self-consistent phonons (a learned potential corrected by r²SCAN+U, on DFT's structure as the potential relaxed it when warm) gives WSi2O6 (C2/c, No. 15) a vibrational contribution to the free energy at 600 K from SCPH with an r2SCAN+U-corrected interatomic potential of 0.8 meV atom⁻¹, a volume per atom at 600 K from SCPH with an r2SCAN+U-corrected potential of 12.39 Å3/atom and a σ (anharmonicity, 600 K, SCPH, r²SCAN+U-corrected potential) of 0.28.